With AMSET without the carriers' screening of phonons (r2SCAN's bands fitted to HSE06's, with spin-orbit coupling), we obtain for arsenopyrite-type RuSbTe an AMSET-calculated electron mobility μe at 600 K of 17 cm²/(V s), a maximum n-type power factor at 600 K (AMSET) of 44.5 μW/(cm K²), a Seebeck coefficient calculated with AMSET at 600 K and an electron concentration of 10¹⁹ cm⁻³ of -527 μV K⁻¹, a maximum n-type thermoelectric figure of merit at 600 K for an assumed κL of 1.28, an AMSET-calculated n-type mobility at 600 K along the axis with the second-highest mobility of 14 cm²/(V s) and an intrinsic electron–polar-phonon scattering rate at 600 K of 69.4 per ps. With r²SCAN, we obtain for tetragonal intermetallic NiCd [P4/mmm, no. 123] a ρ_calc of 9.70 g/cc, an energy above the convex hull of competing phases of 98 meV/atom, an E_coh per atom of 2.78 eV per atom and a total DOS at the Fermi energy of 0.37 per eV per atom.